Calculated properties

C15 LaMg2 [Fd-3m] / r²SCAN / density: 3.67 g/cm³ / formation energy with respect to competing phases: -7 meV/atom / cohesive energy per atom: 2.60 eV atom⁻¹ / D(E_F): 0.74 per eV per atom; vs experiment: density 3.677 g/cm³
monoclinic SiP [C2/m] / r2SCAN+rVV10 / E_f: -0.17 eV atom⁻¹; vs experiment: SiP (Cmc21): formation enthalpy -62 kJ/mol (298 K, relative to white phosphorus)
NaV3O6 [Cmcm] / r2SCAN+U / density: 3.56 g/cm³
orthorhombic Er3Ni3AlSi2 [Amm2] / r²SCAN / mean atomic volume: 16.9 A^3/atom
orthorhombic Cs4Au3NH2 [Amm2] / r2SCAN+rVV10 / E_f: -0.35 eV atom⁻¹
orthorhombic ZrTaN3 [Cmcm] / r²SCAN / magnetization M: 0.00 μB per atom
triclinic NaCuC2O4 [P-1] / HSE / calculated minimum vertical gap between the valence and conduction bands: 3.79 eV / density: 2.41 g/cm³ / formation energy with respect to competing phases: 93 meV/atom
hexagonal Li3La3HgTl2 [P-62m] / r²SCAN / mean atomic volume: 27.6 A^3/atom